Simulation summary

With GFN1-xTB (tight binding), we obtain for Pd8Te [I4/mmm] (+0.75% uniaxial strain along [110]) a strain energy of 0.028 meV per atom and a uniaxial normal stress (compression negative) of 0.109 GPa. Calculations on Zr$_3$PbBa$_2$O$_9$ [C2, monoclinic] (ε$_{biax}$ = +3.6% in the (100) plane) with DFT-r2SCAN yield a m$_e$* of 0.75 m_0. Calculations on Pt$_3$TcO$_6$ [Cmmm, orthorhombic] with rev-vdW-DF2 yield a near-Fermi-level density of states (DOS, window half-width ≈ 0.2 eV) of 0.483 states/eV per atom. With DFT (LDA), we obtain for Li$_2$Au [I4$_1$/amd, tetragonal] a near-Fermi-level density of states (DOS, window half-width ≈ 0.4 eV) of 0.328 states/eV per atom.